formula, symmetry, system, method, result
MgCaSb(100) surface, #139, 4.4 Å thick film, r²SCAN, electron affinity 3.15 eV
Cu3PSe4, #31, "substitutional Pb impurity at the Cu site (PbCu) (site 1 of 2), 1 of 12 replaced", PBEsol, substitution energy 0.68 eV
Ti4NbGa3, I4/mmm, "Al substituting for Ga (14-fold site), 1 in 12", PBEsol, substitution energy 0.31 eV
Ti2GeN(11-20) surface, #166, 6.0 Å thick film, PBEsol, density of states within about 0.2 eV of the Fermi level 0.618 states/eV per atom